Simulation summary

According to r2SCAN, Fe$_{2}$Pd$_{9}$Sb (P4/mmm) has a Fe 3d PDOS at E$_{F}$ (states/eV/Fe atom) of 0.42, a Pd 4d PDOS at E$_{F}$ (states/eV/Pd atom) of 0.49, a Sb 5s PDOS at E$_{F}$ (states/eV/Sb atom) of 0.034 and a Sb 5p PDOS at E$_{F}$ (states/eV/Sb atom) of 0.45. According to r2SCAN, La3Cu4In7 (C2/m) has a La 5d PDOS at E$_{F}$ (states/eV/La atom) of 0.81, a La 4f PDOS at E$_{F}$ (states/eV/La atom) of 0.077, a Cu 3d PDOS at E$_{F}$ (states/eV/Cu atom) of 0.11, an In 5s PDOS at E$_{F}$ (states/eV/In atom) of 0.045 and an In 5p PDOS at E$_{F}$ (states/eV/In atom) of 0.35. At the r2SCAN level, Zr$_{3}$Ga (Pm$\bar{3}$n) shows a Zr 4d PDOS at E$_{F}$ (states/eV/Zr atom) of 1.09, a Ga 4s PDOS at E$_{F}$ (states/eV/Ga atom) of 0.036 and a Ga 4p PDOS at E$_{F}$ (states/eV/Ga atom) of 0.32. At the r2SCAN level, Zr$_{2}$Mn$_{3}$Ni (R$\bar{3}$m) shows a Zr 4d PDOS at E$_{F}$ (states/eV/Zr atom) of 0.52, a Mn 3d PDOS at E$_{F}$ (states/eV/Mn atom) of 0.37 and a Ni 3d PDOS at E$_{F}$ (states/eV/Ni atom) of 0.33. At the r2SCAN+rVV10 level, Ba$_{5}$RhSb$_{2}$ (Pbam) shows a Ba 5d PDOS at E$_{F}$ (states/eV/Ba atom) of 0.22, a Rh 4d PDOS at E$_{F}$ (states/eV/Rh atom) of 0.091, a Sb 5s PDOS at E$_{F}$ (states/eV/Sb atom) of 0.001 and a Sb 5p PDOS at E$_{F}$ (states/eV/Sb atom) of 0.024. At the r2SCAN level, V$_{6}$Mn$_{5}$Co (Immm) shows a V 3d PDOS at E$_{F}$ (states/eV/V atom) of 0.48, a Mn 3d PDOS at E$_{F}$ (states/eV/Mn atom) of 0.36 and a Co 3d PDOS at E$_{F}$ (states/eV/Co atom) of 0.36. According to r2SCAN, Y$_{3}$Sc$_{3}$IrGe$_{2}$ (Amm2) has an Y 4d PDOS at E$_{F}$ (states/eV/Y atom) of 0.47, a Sc 3d PDOS at E$_{F}$ (states/eV/Sc atom) of 0.65, an Ir 5d PDOS at E$_{F}$ (states/eV/Ir atom) of 0.13, a Ge 4s PDOS at E$_{F}$ (states/eV/Ge atom) of 0.006 and a Ge 4p PDOS at E$_{F}$ (states/eV/Ge atom) of 0.14. According to r2SCAN, TiIr$_{2}$Ga$_{2}$ (Pmmn) has a Ti 3d PDOS at E$_{F}$ (states/eV/Ti atom) of 0.65, an Ir 5d PDOS at E$_{F}$ (states/eV/Ir atom) of 0.31, a Ga 4s PDOS at E$_{F}$ (states/eV/Ga atom) of 0.042 and a Ga 4p PDOS at E$_{F}$ (states/eV/Ga atom) of 0.30.